First-principles data

Q: What does HSE06 give for InOSn3 (Pm-3m, No. 221) ((001) in-plane biaxial strain of +2%)?
A: The calculated bandgap energy is 0.00 eV.

Task: estimate the PBEsol result for half-Heusler PdSbY.
Answer: frequency of the lowest Γ-point optical mode (negative values denote imaginary frequencies) 150.1 cm-1

Task: estimate the WC result for AgBaCaCu (Amm2, No. 38).
Answer: density of electronic states g(E) within roughly 0.2 eV on either side of the Fermi level 0.649 states/eV per atom and avg. Fermi velocity v_F 4.309 10⁵ m/s

Task: estimate the LDA result for CsRbTlInTe2 (Pm).
Answer: calculated bandgap energy 1.11 eV

Task: estimate the MACE-MPA-0 (machine-learned potential) result for hexagonal GeMn3 (uniaxially strained by -1.5% along [0001]).
Answer: elastic strain energy 1.914 meV atom⁻¹ and uniaxial stress (tension positive) -3.492 GPa

Task: estimate the AM05 result for CuSiSbS (R3m).
Answer: calculated direct band gap 0.991 eV

Q: What does vdW-DF-cx give for Au3Cu3Hf3TiZr2 (Cmm2, No. 35) (remark: doubtful: it includes the strain energy of another functional's geometry)?
A: The mixing energy relative to HfTiAuCu and HfZrAuCu in the P4mm structure is 8.817 meV atom⁻¹.

Task: estimate the PET-OMAD-S (machine-learned potential) result for BaSrCdAs2 (Cmc21).
Answer: polycrystalline shear modulus in the Voigt-Reuss-Hill approximation 25.17 GPa, E_VRH 62.24 GPa, polycrystalline Poisson's ratio ν (Hill average) 0.237, polycrystalline P-wave velocity 3.651 km/s, polycrystalline transverse sound velocity 2.145 km/s and Debye temperature (elastic) 228.9 K